- nitrogen on the oxygen site with added hydrogen near the interface of a-Al2O3 on a-InGa3Zn2O8, 2.5 Å into the amorphous InGa3Zn2O8 from interface 1: HSE06 (remark: one site in one model; includes a wider rearrangement of the stack; not checked against measurements) binding energy (positive if bound) relative to interstitial H 5.5 Å into the amorphous InGa3Zn2O8 (Fermi level at the CBM of amorphous InGa3Zn2O8) 0.64 eV